{"formula": "Ta4Te7S", "sg": "Pm", "case": "+3% biaxial strain in the (001) plane", "xc": "TASK", "average DOS within approximately ±0.4 eV of the Fermi level [states/eV per atom]": 0.463}
{"formula": "triclinic C6H10Cl4N4Ni", "sg": "P-1, no. 2", "xc": "r2SCAN+D3(BJ)", "remark": "doubtful", "electron effective mass m* [m0]": 2.58}
{"formula": "cubic TaNbWMo", "sg": "F-43m, no. 216", "xc": "DFT-LDA", "ΔHf [eV/atom]": -0.1}
{"formula": "tetragonal Mg4NiSTe4", "sg": "I-4, no. 82", "xc": "rVV10+SOC", "magnetization M [Bohr magnetons per atom]": 0.2}
{"formula": "monoclinic In2Sb2S3Te3", "sg": "P2/m, no. 10", "case": "+1.2% shear strain between [100] and [010]", "xc": "HSE06+D3(BJ)", "average DOS within approximately ±0.2 eV of the Fermi level [states/eV per atom]": 0.165}
{"formula": "tetragonal CaOsFeP2", "sg": "I-4m2, no. 119", "xc": "vdW-DF2", "remark": "doubtful: it relaxed to a cell whose proportions differ from the given one's by over 8%", "atomic volume [A^3/atom]": 18}
{"formula": "rhombohedral YRhH6", "sg": "R-3m, no. 166", "xc": "r2SCAN meta-GGA", "ΔHf [eV/atom]": -0.5}
{"formula": "tetragonal CS2 (carbon bisulfide)", "sg": "P42/mnm, no. 136", "case": "at 1.5 GPa", "xc": "r2SCAN+D3(BJ)", "atomic volume [A^3/atom]": 23}
{"formula": "orthorhombic Ba6Zn2HgIn3", "sg": "Immm, no. 71", "case": "+6.75% shear strain between [010] and [100]", "xc": "r2SCAN+SOC", "average DOS within approximately ±0.4 eV of the Fermi level [states/eV per atom]": 0.746}
{"formula": "rhombohedral LaF2I", "sg": "R-3m, no. 166", "case": "-1.5% biaxial strain in the (0001) plane", "xc": "rev-vdW-DF2", "remark": "doubtful: two programs disagree under rev-vdW-DF2", "theoretical Eg [eV]": 3.2}
{"formula": "tetragonal Pd2CuGa", "sg": "P4/mmm, no. 123", "xc": "MGGAC", "average DOS within approximately ±0.2 eV of the Fermi level [states/eV per atom]": 0.188, "Fermi velocity averaged over the Fermi surface [10⁵ m/s]": 6.355}
{"formula": "cubic WCo", "sg": "Pm-3m, no. 221", "xc": "r2SCAN+SOC", "remark": "not the ground state", "magnetization M [Bohr magnetons per atom]": 1.2}